DFT results

We ran HSE06 on r²SCAN geometries on 4H-SiC (P63mc) doped with titanium to 1.3×10²¹ cm⁻³ (2.78% of the carbon sites) (periodic array of neutral dopants, site beside 4 Si (quasi-cubic), at the undoped r2SCAN lattice, site symmetry m, no spin-orbit coupling) (remark: not checked against measurements) and found that its computed mean energy of the lowest Ti d level in the gap (above the valence band edge) is 1.21 eV, its computed bottom of the lowest Ti d level in the gap (above the valence band edge) is 1.00 eV, its computed top of the lowest Ti d level in the gap (above the valence band edge) is 1.47 eV, its filling of the lowest Ti d level in the gap is 100 % and its share on Ti of the lowest Ti d level in the gap is 45 %.